DFT results

Within r2SCAN with HSE06 band edges, Hf3Si2 on GaSb(001) (remark: this method failed a lab check: a barrier's change between two contacts on one III–V crystal; this method failed a lab check: a barrier's change between two nitrides or other such compounds on Si or Ge) is found to have an electron barrier of 0.37 eV and a hole barrier of 0.17 eV.
niobium monoboride on an aluminum phosphide (001) substrate was studied in r2SCAN with HSE06 band edges (remark: this method failed its lab check), where its electron barrier equals 0.72 eV and its hole barrier equals 1.53 eV.
a hexagonal YCu$_{5}$(10$\bar{1}$0)/rhombohedral calcium carbonate (10$\bar{1}$4) stack was studied in r2SCAN+rVV10 with HSE06 band edges (remark: this method failed a lab check: a barrier's change between two metals on one substrate), where its electron barrier equals 2.70 eV and its hole barrier equals 4.43 eV.
an orthorhombic titanium digermanide (010)/cubic strontium sulfide (100) stack was studied in r2SCAN+rVV10 with HSE06 band edges (remark: this method failed a lab check: a barrier's change between two metals on one substrate), where its electron barrier equals 0.89 eV and its hole barrier equals 2.53 eV.